{"compound": "monoclinic HfO2", "space_group": "P2_1/c", "system": "complex formed by tungsten replacing hafnium and hydrogen at an interstitial site (W_Hf–H_i), M_tot = 1 μ_B at q = 0, M_tot = 2 μ_B at q = -1", "method": "r2SCAN meta-GGA", "remark": "such energies were too low in their lab check", "vertical defect-to-conduction-band transition energy, initial charge -1 [eV]": 1.90}
{"compound": "ordered Hf0.5Zr0.5O2", "space_group": "Pc", "system": "sulfur replacing oxygen (SO), 2Hf+1Zr-coordinated O site (mean 2.11 Å), net spin polarization 0 μB in the +2 charge state and 1 μB in the +1 charge state, +1 state taken in its metastable configuration", "method": "HSE06 hybrid DFT", "remark": "a lower electronic state was found; one charge is never the lowest (negative U); the host also self-traps holes; such energies were too low in their lab check", "vertical excitation energy from the VBM to the defect level, initial charge state +2 [eV]": 5.22}
{"compound": "β-Ga2O3", "space_group": "C2/m", "system": "zinc replacing gallium (ZnGa), 4-fold O-coordinated Ga site, mean distance 1.84 Å, total magnetic moment 2 μB for q = +1 and 1 μB for q = 0, metastable configuration for q = 0", "method": "HSE06 hybrid DFT", "remark": "the host also self-traps holes; such energies were too low in their lab check", "vertical excitation energy from the VBM to the defect level, initial charge state +1 [eV]": 2.01}
{"compound": "A-La2O3", "system": "carbon replacing lanthanum (CLa), M_tot = 1 μ_B at q = +2, M_tot = 0 μ_B at q = +1", "method": "HSE06 hybrid DFT", "remark": "the same atoms are lower as another defect; the host also self-traps holes; such energies were too low in their lab check", "vertical excitation energy from the VBM to the defect level, initial charge state +2 [eV]": 2.17}
{"compound": "AlN", "system": "tungsten replacing aluminum (WAl), M_tot = 4 μ_B at q = -1, M_tot = 5 μ_B at q = -2", "method": "DD-r2SCAN", "remark": "such values missed their lab check", "vertical defect-to-conduction-band transition energy, initial charge -2 [eV]": 2.05, "vertical emission energy for radiative hole capture at charge state -2 [eV]": 4.59}
{"compound": "beta-Si3N4", "system": "complex formed by titanium replacing silicon and hydrogen at an interstitial site (Ti_Si–H_i), total magnetic moment 1 μB for q = 0 and 0 μB for q = -1, metastable configuration at q = -1", "method": "HSE06 hybrid DFT", "remark": "a lower electronic state was found; such energies were too low in their lab check", "vertical defect-to-conduction-band transition energy, initial charge -1 [eV]": 1.97, "vertical emission energy for radiative hole capture at charge state -1 [eV]": 3.79}
{"compound": "c-In2O3", "system": "complex formed by gallium replacing indium and a vacant indium site (GaIn–VIn), In sites: CN = 6 to O, d_avg = 2.18 Å, and CN = 6 to O, d_avg = 2.19 Å, M = 1 μB (q = -2), 0 μB (q = -3), metastable at q = -2", "method": "HSE06 hybrid DFT", "remark": "one charge is never the lowest (negative U); such energies were too low in their lab check", "vertical defect-to-conduction-band transition energy, initial charge -3 [eV]": 1.77}
{"compound": "4H-SiC", "space_group": "P6_3mc", "system": "complex formed by antisite silicon on the carbon sublattice and a vacant carbon site (SiC–VC), C(k) and C(k) sites, total magnetization 1 μ_B (q = -1) and 0 μ_B (q = -2)", "method": "DD-r2SCAN", "remark": "the same atoms are lower as another defect; it has rearranged away from the named sites; such values missed their lab check", "vertical defect-to-conduction-band transition energy, initial charge -2 [eV]": 1.09, "vertical emission energy for radiative hole capture at charge state -2 [eV]": 2.41}
{"compound": "corundum (Al2O3)", "system": "technetium replacing aluminum (TcAl), M_tot = 1 μ_B at q = -1, M_tot = 0 μ_B at q = -2", "method": "r2SCAN meta-GGA", "remark": "a lower electronic state was found; such energies were too low in their lab check", "vertical defect-to-conduction-band transition energy, initial charge -2 [eV]": 2.35, "vertical emission energy for radiative hole capture at charge state -2 [eV]": 4.80}